Simulation summary

PET-MAD-S 1.6 (machine-learned potential) gives S3 Te1 Zn4 (Amm2) a shear modulus (Hill average) of 30.46 GPa, a Young's modulus (Hill average) of 79.11 GPa, a Poisson's ratio (Hill average) of 0.299, a longitudinal speed of sound in a polycrystal of 4.785 km/s, a transverse speed of sound in a polycrystal of 2.564 km/s and an elastic Debye temperature of 305.4 K. PBEsol gives ZrSiN2F2 (Fdd2) a shear modulus (Hill average) of 54.58 GPa, a Young's modulus (Hill average) of 145.3 GPa and a hole mass (harmonic mean over directions) of 1.650 m_e. WC predicts that 2H-silicon carbide has a shear modulus (Hill average) of 184.4 GPa, a Young's modulus (Hill average) of 431.7 GPa, a Poisson's ratio (Hill average) of 0.171, a longitudinal speed of sound in a polycrystal of 12.11 km/s, a transverse speed of sound in a polycrystal of 7.631 km/s and an elastic Debye temperature of 1141 K. As measured, SiC (3C, F-43m) has a Debye temperature of 1200 K. As measured, SiC (phase not stated) has a Young's modulus of 410 GPa (ceramic, sintered) and a transverse speed of sound of 7485 m/s (ceramic). As measured, SiC (phase not stated, 6-layer polytype) has a Poisson's ratio of 0.165 (ceramic, hot-pressed armor grade SiC-N, mixed 6H, 15R, 3C polytypes). As measured, SiC (α, P63mc) has a shear modulus of 191 GPa (ceramic, extrapolated to zero porosity) and a longitudinal speed of sound of 12200 m/s (ceramic). PET-OMat-S (machine-learned potential) predicts that AlGa3Sb4 (P-43m) has a shear modulus (Hill average) of 30.31 GPa, a Young's modulus (Hill average) of 74.91 GPa, an energy of mixing from GaSb and AlSb in the F-43m structure of 1.262 meV/atom, a Poisson's ratio (Hill average) of 0.236, a Vickers hardness (empirical estimate) of 4.577 GPa and a longitudinal speed of sound in a polycrystal of 4.191 km/s. PBE+D3(BJ) predicts that BiBr3 (C2/m) has a shear modulus (Hill average) of 5.30 GPa and a Young's modulus (Hill average) of 13.64 GPa. SevenNet-0 (machine-learned potential) gives Al4 Ga1 In2 O12 Sc1 (P1) a shear modulus (Hill average) of 63.67 GPa, a Young's modulus (Hill average) of 166.6 GPa, a highest zone-centre vibration of the computed cell of 761.2 cm⁻¹, an energy of mixing from InGaAl2O6 and InScAl2O6 in the Cm structure of 3.848 meV/atom, a Poisson's ratio (Hill average) of 0.308 and a longitudinal speed of sound in a polycrystal of 7.057 km/s. SevenNet-l3i5 (machine-learned potential) gives La1 O8 Ta2 Y1 (P2) a shear modulus (Hill average) of 57.92 GPa and a Young's modulus (Hill average) of 150.2 GPa. PET-OMat-S (machine-learned potential) gives Al2 As4 In3 Sb1 (Cm) a shear modulus (Hill average) of 28.09 GPa, a Young's modulus (Hill average) of 71.32 GPa, a Poisson's ratio (Hill average) of 0.270, a Vickers hardness (empirical estimate) of 4.241 GPa, a longitudinal speed of sound in a polycrystal of 4.304 km/s and a transverse speed of sound in a polycrystal of 2.417 km/s. PBEsol predicts that As2 Cd1 Hf1 O8 (I4̄m2) has a shear modulus (Hill average) of 61.47 GPa, a Young's modulus (Hill average) of 163.5 GPa, an elastic constant C11 of 258.1 GPa, an elastic constant C12 of 63.97 GPa and an elastic constant C13 of 118.2 GPa. MACE-MPA-0 (machine-learned potential) predicts that Ga1 In1 Sb2 (Pmn2₁) has a shear modulus (Hill average) of 21.32 GPa, a Young's modulus (Hill average) of 55.13 GPa, a Poisson's ratio (Hill average) of 0.293, a Vickers hardness (empirical estimate) of 3.219 GPa, a longitudinal speed of sound in a polycrystal of 3.665 km/s and a transverse speed of sound in a polycrystal of 1.984 km/s. PET-OMAD-S (machine-learned potential) gives Mg3CdHgSSe4 (Pm) a shear modulus (Hill average) of 13.28 GPa, a Young's modulus (Hill average) of 36.54 GPa, a highest zone-centre vibration of the computed cell of 350.3 cm⁻¹, an energy of mixing from Cd4HgSSe4 and Mg4HgSSe4 in the R3m structure of 2.706 meV/atom, a Poisson's ratio (Hill average) of 0.375 and a longitudinal speed of sound in a polycrystal of 3.792 km/s. MACE-MPA-0+D3(BJ) (machine-learned potential) gives Al2 Cd1 Ga2 Mg1 O8 (Imm2) a shear modulus (Hill average) of 68.44 GPa, a Young's modulus (Hill average) of 181.3 GPa, a highest zone-centre vibration of the computed cell of 760.8 cm⁻¹ and an energy of mixing from MgCdGa4O8 and MgCdAl4O8 in the F-43m structure of 5.194 meV/atom. SevenNet-l3i5+D3(BJ) (machine-learned potential) gives Hf1 S1 Se3 Zr1 (Pm) a shear modulus (Hill average) of 21.23 GPa and a Young's modulus (Hill average) of 53.57 GPa. PET-OMAD-S (machine-learned potential) predicts that Al2 Hf3 N2 Zr3 (Amm2) has a shear modulus (Hill average) of 79.07 GPa and a Young's modulus (Hill average) of 197.7 GPa. PET-OMat-S (machine-learned potential) predicts that Al4 Ga1 In1 N6 (Cm) has a shear modulus (Hill average) of 102.8 GPa, a Young's modulus (Hill average) of 257.4 GPa, a highest zone-centre vibration of the computed cell of 787.0 cm⁻¹ and an energy of mixing from GaAl2N3 and InAl2N3 in the Cm structure of 0.917 meV/atom. PET-OMAD-S (machine-learned potential) predicts that TiTa4VC4 (C2/m) has a shear modulus (Hill average) of 129.4 GPa and a Young's modulus (Hill average) of 328.2 GPa. MACE-MPA-0 (machine-learned potential) predicts that O2 Se1 Te1 Zn4 (P4̄2m) has a shear modulus (Hill average) of 22.15 GPa, a Young's modulus (Hill average) of 60.48 GPa, a highest zone-centre vibration of the computed cell of 353.9 cm⁻¹, a Poisson's ratio (Hill average) of 0.365, a longitudinal speed of sound in a polycrystal of 4.272 km/s and a transverse speed of sound in a polycrystal of 1.969 km/s. PET-OMat-S (machine-learned potential) gives In5 N8 Sc1 Y2 (Pm) a shear modulus (Hill average) of 89.31 GPa, a Young's modulus (Hill average) of 225.6 GPa, a highest zone-centre vibration of the computed cell of 565.0 cm⁻¹, an energy of mixing from Sc3YN4 and In3YN4 in the P21/m structure of 15.11 meV/atom, a Poisson's ratio (Hill average) of 0.263 and a longitudinal speed of sound in a polycrystal of 6.254 km/s. PET-OMat-S (machine-learned potential) gives VNbCN (P3m1) a shear modulus (Hill average) of 130.6 GPa, a Young's modulus (Hill average) of 340.6 GPa, an elastic constant C11 of 495.7 GPa, an elastic constant C12 of 181.0 GPa, an elastic constant C13 of 180.3 GPa and an elastic constant C33 of 540.3 GPa. SevenNet-0 (machine-learned potential) predicts that Ge1 O8 Si1 Sn2 (Pm) has a shear modulus (Hill average) of 102.6 GPa, a Young's modulus (Hill average) of 265.1 GPa, a Poisson's ratio (Hill average) of 0.292, a longitudinal speed of sound in a polycrystal of 7.606 km/s, a transverse speed of sound in a polycrystal of 4.124 km/s and an elastic Debye temperature of 621.9 K. EAM (force field) gives Mo2 Ta1 W2 (C2/m) a shear modulus (Hill average) of 122.8 GPa, a Young's modulus (Hill average) of 319.3 GPa, a Poisson's ratio (Hill average) of 0.300, a longitudinal speed of sound in a polycrystal of 5.315 km/s, a transverse speed of sound in a polycrystal of 2.842 km/s and an elastic Debye temperature of 373.7 K. SevenNet-l3i5+D3(BJ) (machine-learned potential) gives Mo1 Se3 Te1 W1 (C2/m) a shear modulus (Hill average) of 20.53 GPa, a Young's modulus (Hill average) of 54.31 GPa and a Poisson's ratio (Hill average) of 0.323. PET-MAD-S 1.6 (machine-learned potential) gives C4 Nb3 Ta1 (Pm3̄m) a shear modulus (Hill average) of 127.0 GPa, a Young's modulus (Hill average) of 320.1 GPa, a highest zone-centre vibration of the computed cell of 484.2 cm⁻¹ and an energy of mixing from TaC and NbC in the Fm-3m structure of -10.35 meV/atom. PET-OMat-S (machine-learned potential) predicts that Al8 Mn4 Zr1 (I4/mmm) has a shear modulus (Hill average) of 84.36 GPa, a Young's modulus (Hill average) of 206.4 GPa, an elastic constant C11 of 282.7 GPa, an elastic constant C12 of 44.38 GPa, an elastic constant C13 of 63.46 GPa and an elastic constant C33 of 215.2 GPa.